## Mo2Mn2VCo in C2/m
WC results
mean atomic volume: 12 Å^3/atom

## Au8In2SnPbSb4 in Cmmm
PET-OMat-S (machine-learned potential) results
mean atomic volume: 24 Å^3/atom

## NiOsY2Si2Ge2 in No. 6
PET-OMat-S (machine-learned potential) results
mean atomic volume: 18 Å^3/atom

## NbW4Mo5 intermetallic in No. 123
PBEsol results
mean atomic volume: 16 Å^3/atom

## Mg2PdBi intermetallic in No. 123
PET-OMat-S (machine-learned potential) results
remark: doubtful: it relaxed to a cell whose proportions differ from the given one's by over 8%
mean atomic volume: 22 Å^3/atom

## SrYLuF8 (strontium yttrium lutetium fluoride) in No. 5
r²SCAN results
mean atomic volume: 13 Å^3/atom

## Co2ZnB (cobalt zinc boride) in No. 11
r²SCAN results
mean atomic volume: 10 Å^3/atom

## Bi2Ba2O2Te3 in No. 12
PBEsol results
mean atomic volume: 29 Å^3/atom